Computed values

1. hexagonal AcIr₃Ge₂ [P6/mmm]: DFT-r2SCAN nearest neighbours (Ir–Ge) 2.52 Å, nearest neighbours (Ac–Ge) 3.33 Å
2. rhombohedral Li₃Ce₃PuS₈ [R-3m]: DFT-r2SCAN nearest neighbours (Pu–S) 2.73 Å, nearest neighbours (Li–S) 2.80 Å, nearest neighbours (Ce–S) 2.83 Å
3. Sr3Pd2Sn3 [C2/m]: DFT-r2SCAN nearest neighbours (Pd–Sn) 2.67 Å, nearest neighbours (Sr–Pd) 2.92 Å, nearest neighbours (Sr–Sn) 3.41 Å
4. tetragonal TiRh₄Zn₂Ge [P4/mmm]: DFT-r2SCAN nearest neighbours (Rh–Ge) 2.58 Å, nearest neighbours (Rh–Zn) 2.58 Å, nearest neighbours (Ti–Rh) 2.63 Å
5. hexagonal Ni [P6₃/mmc]: DFT-r2SCAN nearest neighbours (Ni–Ni) 2.46 Å
6. V3MnRh4 [Pmc21]: DFT-r2SCAN nearest neighbours (V–Mn) 2.45 Å, nearest neighbours (V–V) 2.52 Å, nearest neighbours (V–Rh) 2.58 Å
7. orthorhombic La₄AlSn₃ [Pmm2]: DFT-r2SCAN nearest neighbours (Al–Sn) 2.83 Å, nearest neighbours (Sn–Sn) 2.99 Å, nearest neighbours (La–Sn) 3.33 Å, nearest neighbours (La–Al) 3.34 Å
8. orthorhombic YPtGeSi [Cmcm]: DFT-r2SCAN nearest neighbours (Pt–Si) 2.41 Å, nearest neighbours (Pt–Ge) 2.45 Å, nearest neighbours (Y–Si) 3.17 Å
9. Mg12In3Sn [P4/mmm]: DFT-r2SCAN nearest neighbours (Mg–In) 3.15 Å, nearest neighbours (Mg–Mg) 3.15 Å, nearest neighbours (Mg–Sn) 3.15 Å
10. Ni2Rh2Zn [C2/m]: DFT-r2SCAN nearest neighbours (Ni–Ni) 2.56 Å, nearest neighbours (Ni–Rh) 2.57 Å, nearest neighbours (Rh–Zn) 2.59 Å
11. tetragonal RbK₂PdF₅ [P4/mbm]: DFT-r2SCAN nearest neighbours (Pd–F) 1.96 Å, nearest neighbours (K–F) 2.59 Å, nearest neighbours (Rb–F) 3.10 Å
12. monoclinic C₇H₅F₂NO [P2₁]: r²SCAN+rVV10 nearest neighbours (H–N) 1.02 Å, nearest neighbours (C–H) 1.08 Å, nearest neighbours (C–O) 1.23 Å, nearest neighbours (C–F) 1.35 Å, nearest neighbours (C–C) 1.38 Å
13. orthorhombic Hf₂SeS₂ [Immm]: DFT-r2SCAN nearest neighbours (Hf–S) 2.52 Å, nearest neighbours (Hf–Se) 2.67 Å
14. Rb2W2O7 [Pbam]: DFT-r2SCAN nearest neighbours (W–O) 1.76 Å, nearest neighbours (Rb–O) 2.77 Å
15. SrAu5 [F-43m]: DFT-r2SCAN nearest neighbours (Au–Au) 2.78 Å, nearest neighbours (Sr–Au) 3.27 Å
16. Cs2CuCdBr5 [Cmc21]: r²SCAN+rVV10 nearest neighbours (Cu–Br) 2.37 Å, nearest neighbours (Cd–Br) 2.66 Å, nearest neighbours (Cs–Br) 3.49 Å
17. hexagonal KBaBi [P6₃/mmc]: r²SCAN+rVV10 nearest neighbours (Ba–Bi) 3.51 Å, nearest neighbours (K–K) 3.74 Å
18. orthorhombic La₃Au₃Zn₈ [Immm]: DFT-r2SCAN nearest neighbours (Zn–Zn) 2.58 Å, nearest neighbours (Au–Zn) 2.62 Å, nearest neighbours (La–Zn) 3.12 Å
19. orthorhombic KAu₄Sn₆ [Fddd]: DFT-r2SCAN nearest neighbours (Au–Sn) 2.81 Å, nearest neighbours (K–Sn) 3.57 Å
20. Ca4La2Bi3O2 [I4/mmm]: r²SCAN+rVV10 nearest neighbours (La–O) 2.35 Å, nearest neighbours (Ca–O) 2.43 Å, nearest neighbours (Ca–Bi) 3.20 Å, nearest neighbours (La–Bi) 3.39 Å
21. Hf3Mn4Si4 [Immm]: DFT-r2SCAN nearest neighbours (Mn–Si) 2.38 Å, nearest neighbours (Hf–Si) 2.78 Å
22. ScZr6Rh2 [C2/m]: DFT-r2SCAN nearest neighbours (Zr–Rh) 2.75 Å, nearest neighbours (Sc–Rh) 2.94 Å
23. orthorhombic LaHo₂TaO₇ [Cmcm]: DFT-r2SCAN nearest neighbours (Ta–O) 1.98 Å, nearest neighbours (Ho–O) 2.16 Å, nearest neighbours (La–O) 2.40 Å
24. CsDyZnTe3 [Cmcm]: r²SCAN+rVV10 nearest neighbours (Zn–Te) 2.63 Å, nearest neighbours (Dy–Te) 3.06 Å, nearest neighbours (Cs–Te) 3.81 Å